Calculated properties

Q: What does WC give for a neutral gallium vacancy (next to 1 Ga and 3 P) in monoclinic Ga3P2As (space group C2/m) (relative to the pure elements, supercell of 36 atoms) (remark: doubtful: it includes the strain energy of another functional's geometry)?
A: The defect formation enthalpy ΔH_f is 2.91 eV.

Task: estimate the r²SCAN+rVV10 result for neutral hydrogen at an interstitial site in trigonal CaInGaF6 (space group P312) (relative to the pure elements, supercell of 27 atoms).
Answer: defect formation enthalpy ΔH_f 1.42 eV

Task: estimate the GGA-PBEsol result for a neutral manganese-on-copper antisite (next to 8 Al and 6 Cu) in tetragonal MnCu3Al4 (space group P4/mmm) (relative to the pure elements, supercell of 32 atoms).
Answer: defect formation enthalpy ΔH_f -0.47 eV

Q: What does HSE06 hybrid DFT give for a neutral germanium-on-platinum antisite (site 3 of 3) in monoclinic Pt5NiGe3 (space group Cm) (relative to the pure elements, supercell of 27 atoms) (remark: doubtful: it includes the strain energy of another functional's geometry)?
A: The defect formation enthalpy ΔH_f is 2.61 eV.

Task: estimate the r2SCAN meta-GGA result for a neutral aluminum vacancy in gamma′-trinickel aluminide (space group Pm-3m) (32-atom host supercell, Ni-rich regime).
Answer: defect formation enthalpy ΔH_f 1.95 eV

Task: estimate the SevenNet-l3i5+D3(BJ) (machine-learned potential) result for a neutral aluminum vacancy (site 1 of 3) in monoclinic In2Al3BAs6 (space group Cm) (relative to the pure elements, supercell of 36 atoms).
Answer: defect formation enthalpy ΔH_f 2.01 eV

Q: What does BLYP give for a neutral Li-on-Y antisite in Li2YScSe4 (space group P2/m) (32-atom cell, from the pure elements) (remark: doubtful: it includes the strain energy of another functional's geometry)?
A: The defect formation enthalpy ΔH_f is 4.22 eV.

Task: estimate the HSE06 hybrid DFT result for a neutral silicon vacancy in monoclinic Li4Sr3Si2N6 (space group C2/m) (relative to the pure elements, supercell of 45 atoms) (remark: doubtful: it includes the strain energy of another functional's geometry).
Answer: defect formation enthalpy ΔH_f 10.49 eV

Task: estimate the TM result for a neutral Ba vacancy in BaMgS2O8 (space group R-3) (48-atom cell, from the pure elements) (remark: doubtful: it includes the strain energy of another functional's geometry).
Answer: defect formation enthalpy ΔH_f 11.40 eV

Q: What does GGA-PBEsol give for a neutral chlorine vacancy in rocksalt potassium chloride (32-atom host supercell, K-rich regime)?
A: The defect formation enthalpy ΔH_f is 0.47 eV.

Q: What does GGA-PBEsol give for a neutral Co vacancy (site 2 of 6) in TiTaW2Co12 (space group Amm2) (32-atom cell, from the pure elements) (remark: doubtful: the cells may be in different spin or electronic states, so their differences needn't come from the stated change)?
A: The defect formation enthalpy ΔH_f is 2.22 eV.

Task: estimate the r2SCAN meta-GGA result for a neutral In vacancy in InSnI3 (space group R-3) (30-atom cell, from the pure elements).
Answer: defect formation enthalpy ΔH_f 0.76 eV

Task: estimate the PET-OMat-S (machine-learned potential) result for a neutral chromium-on-arsenic antisite in tetragonal BaCrNiAs2 (space group I-4m2) (relative to the pure elements, supercell of 25 atoms).
Answer: defect formation enthalpy ΔH_f 3.75 eV

Q: What does GGA-PBEsol give for a neutral He interstitial in Ba2LuSbO6 (space group Fm-3m) (40-atom cell, from the pure elements)?
A: The defect formation enthalpy ΔH_f is 1.52 eV.

Task: estimate the PET-MAD-S 1.6 (machine-learned potential) result for a neutral tantalum vacancy (next to 3 Mo and 11 Ta) in rhombohedral Ta7Mo (space group R-3m) (32-atom host supercell, Mo-rich regime).
Answer: defect formation enthalpy ΔH_f 3.86 eV

Q: What does HSE06 hybrid DFT give for a neutral ruthenium vacancy in monoclinic RuCu5 (space group C2/m) (30-atom host supercell, Ru-rich regime) (remark: doubtful: it includes the strain energy of another functional's geometry)?
A: The defect formation enthalpy ΔH_f is 0.81 eV.

Task: estimate the HSE06 hybrid DFT result for a neutral zinc-on-platinum antisite (site 3 of 3) in orthorhombic Pt5PdZn2 (space group Pbam) (relative to the pure elements, supercell of 32 atoms) (remark: doubtful: it includes the strain energy of another functional's geometry).
Answer: defect formation enthalpy ΔH_f -0.93 eV

Task: estimate the GGA-PBEsol result for a neutral Cu vacancy in Mo3Ir2Cu3 (space group R32) (32-atom cell, from the pure elements).
Answer: defect formation enthalpy ΔH_f 0.99 eV

Task: estimate the DFT-LDA result for a neutral cadmium vacancy in cubic cesium cadmium chloride (relative to the pure elements, supercell of 40 atoms) (remark: doubtful: it includes the strain energy of another functional's geometry).
Answer: defect formation enthalpy ΔH_f 4.51 eV

Q: What does GGA-PBEsol give for a neutral nickel vacancy (next to 2 Fe, 8 Ni and 2 Zn) in tetragonal FeNi6Zn (space group P4/mmm) (relative to the pure elements, supercell of 32 atoms)?
A: The defect formation enthalpy ΔH_f is 1.78 eV.

Task: estimate the MACE-MPA-0 (machine-learned potential) result for a neutral N interstitial in hP16-WB3 (space group P63/mmc) (48-atom cell, B-rich).
Answer: defect formation enthalpy ΔH_f 1.89 eV

Task: estimate the HSE06 hybrid DFT result for a neutral hafnium vacancy (site 3 of 3) in rhombohedral Hf6C5 (space group R-3m) (33-atom host supercell, C-rich regime) (remark: doubtful: it includes the strain energy of another functional's geometry).
Answer: defect formation enthalpy ΔH_f 3.62 eV

Task: estimate the HSE06 hybrid DFT result for a neutral zinc vacancy (4-fold site) in orthorhombic MgZn3Si2O8 (space group Imm2) (relative to the pure elements, supercell of 28 atoms) (remark: doubtful: it includes the strain energy of another functional's geometry).
Answer: defect formation enthalpy ΔH_f 6.41 eV

Task: estimate the GGA-PBEsol result for a neutral rhodium vacancy in tetragonal Mg3WRh4 (space group I4/mmm) (relative to the pure elements, supercell of 32 atoms).
Answer: defect formation enthalpy ΔH_f 2.16 eV

Q: What does SevenNet-0 (machine-learned potential) give for a neutral barium-on-rubidium antisite in cubic RbBaHgBi (space group F-43m) (relative to the pure elements, supercell of 32 atoms)?
A: The defect formation enthalpy ΔH_f is -1.27 eV.

Q: What does PET-OMat-S+D3(BJ) (machine-learned potential) give for neutral hydrogen at an interstitial site in monoclinic In3Ga3AlSb7 (space group Cm) (relative to the pure elements, supercell of 42 atoms)?
A: The defect formation enthalpy ΔH_f is 0.95 eV.

Q: What does AM05 give for a neutral indium-on-phosphorus antisite (next to 1 Ga and 3 In) in triclinic In2Ga2P3Sb (space group P1) (relative to the pure elements, supercell of 32 atoms) (remark: doubtful: it includes the strain energy of another functional's geometry)?
A: The defect formation enthalpy ΔH_f is 2.24 eV.

Task: estimate the MACE-MPA-0 (machine-learned potential) result for a neutral zinc-on-gold antisite (14-fold site) in tetragonal Mg3Sc2Au2Zn (space group P-4m2) (relative to the pure elements, supercell of 32 atoms).
Answer: defect formation enthalpy ΔH_f 1.08 eV

Q: What does HSE06 hybrid DFT give for a neutral Pb vacancy (site 1 of 4) in Pb3SSe2 (space group P-1) (24-atom cell, from the pure elements) (remark: doubtful: it includes the strain energy of another functional's geometry)?
A: The defect formation enthalpy ΔH_f is 2.72 eV.

Task: estimate the GGA-PBEsol result for a neutral copper vacancy (next to 10 Zn) in triclinic MgCu3Zn9 (space group P-1) (relative to the pure elements, supercell of 26 atoms).
Answer: defect formation enthalpy ΔH_f 0.58 eV

Q: What does PET-OMat-S (machine-learned potential) give for a neutral platinum vacancy in monoclinic PtPdNi2 (space group Cm) (relative to the pure elements, supercell of 36 atoms)?
A: The defect formation enthalpy ΔH_f is 1.48 eV.

Task: estimate the HSE06 hybrid DFT result for a neutral N vacancy (site 7 of 8) in Hf6ZrNbN8 (space group Cm) (48-atom cell, from the pure elements) (remark: doubtful: it includes the strain energy of another functional's geometry).
Answer: defect formation enthalpy ΔH_f 3.11 eV